Compound, Symmetry, lab value, Functional, Remark, Result
triclinic CaNbO₃, "P-1, triclinic", -, HSE06 hybrid DFT, -, computed least direct gap 1.89 eV; computed band gap with spin-orbit coupling 1.88 eV
monoclinic tin(IV) oxide, "C2/m, monoclinic", "SnO2 (P42/mnm): band gap 3.5 eV (n-type electrode); SnO2 (tetragonal, P42/mnm): density 7 g/cm³", r2SCAN0, -, computed least direct gap 4.51 eV; density 6.85 g/cm³; energy above competing phases 46 meV/atom
triclinic Ba₉Nb₇F₅₃, "P1, triclinic", -, HSE06 hybrid DFT, -, computed least direct gap 5.87 eV
B1 baria, -, "smallest direct gap 3.98 eV (NaCl type, single crystal, 2 K, direct gap at X point), density 6.09 g/cm³ (halite, calculated from molar volume)", PBE0, -, computed least direct gap 4.03 eV; density 6.02 g/cm³; energy above competing phases -509 meV/atom
triclinic Zn₁₆(O₂)₂(OH)₁₅F₁₃, "P1, triclinic", -, HSE06 hybrid DFT, -, computed least direct gap 4.26 eV
monoclinic LiCa₃AlAs₂S₂, "P2/m, monoclinic", -, HSE06 hybrid DFT, -, computed least direct gap 1.72 eV
trigonal Li₇YZr₂N₆, "P-31m, trigonal", -, HSE06 hybrid DFT, -, computed least direct gap 3.29 eV; computed band gap with spin-orbit coupling 2.61 eV
CuHg2GaS4, I-4, -, HSE06 hybrid DFT, -, computed least direct gap 0.98 eV; computed band gap with spin-orbit coupling 0.97 eV
monoclinic RbCaAgSnO₄, "P2₁/m, monoclinic", -, HSE06 hybrid DFT, -, computed least direct gap 2.81 eV; computed band gap with spin-orbit coupling 2.55 eV
tetragonal CaLu₂O₄, "P4₁22, tetragonal", -, HSE06 hybrid DFT, -, computed least direct gap 5.56 eV
Be4GeN4, P42/nmc, -, HSE06 hybrid DFT, -, computed least direct gap 4.33 eV; computed band gap with spin-orbit coupling 4.33 eV
tetragonal Pr₂Ti₂O₅S₂, "I4/mmm, tetragonal", -, HSE06 hybrid DFT, 4f levels left out, computed least direct gap 2.05 eV
tetragonal RbZr₂N₃, "I4/mmm, tetragonal", -, HSE06 hybrid DFT, -, computed least direct gap 2.08 eV; density 5.40 g/cm³
triclinic CeHf₆O₉N₃, "P1, triclinic", -, HSE06 hybrid DFT, -, computed least direct gap 2.96 eV; computed band gap with spin-orbit coupling 2.87 eV
monoclinic AcNbO₄, "Cc, monoclinic", -, HSE06 hybrid DFT, -, computed least direct gap 4.68 eV; computed band gap with spin-orbit coupling 4.51 eV; density 7.50 g/cm³; energy above competing phases 23 meV/atom
trigonal MgBe₂Al₂N₄, "P-3m1, trigonal", -, HSE06 hybrid DFT, -, computed least direct gap 4.08 eV